mBEEF run on Ta3ReS6Se2 (Imm2) (remark: doubtful: it includes the strain energy of another functional's geometry) finished: formation energy from the elements = -0.8 eV/atom
r2SCAN run on Fe1 Nb3 Ru2 Ti6 (Cmmm, No. 65), -4.5% uniaxial strain along [100], other dimensions held finished: density of states within about 0.4 eV of the Fermi energy = 0.742 states/eV per atom, uniaxial stress (tension positive) = -12.01 GPa
LDA run on A15 Ti3Ir, +2% uniaxial strain along [001] finished: density of states within about 0.2 eV of the Fermi energy = 1.333 states/eV per atom, E(ε) − E(0) = 0.989 meV/atom, uniaxial stress (tension positive) = 1.450 GPa
PET-OMAD-S (machine-learned potential) run on Cu1 Ge1 Se2 (R-3m, No. 166) finished: G_Hill = 28.20 GPa, Hill-averaged Young's modulus = 75.70 GPa, elastic stiffness c11 = 116.5 GPa, elastic stiffness c12 = 60.61 GPa, elastic stiffness c13 = 63.27 GPa, elastic stiffness c33 = 112.2 GPa